Crystal; Space group; Case; Theory; Result
wurtzite BAs (21-30); P6₃mc, no. 186; -; DFT-r2SCAN; surface energy σ 1.33 J/m^2
Sr₅Ni₈Co₁₀O₃₆; P-1, no. 2; -; r²SCAN+U; volume 12.0 Å3/atom
Ni2PtGa; P4/mmm; -; DFT-r2SCAN; formation enthalpy -0.39 eV atom⁻¹
Ni₃CuZn₄ (101); I4/mmm, no. 139; spin polarization neglected; DFT-r2SCAN; surface energy σ 1.51 J/m^2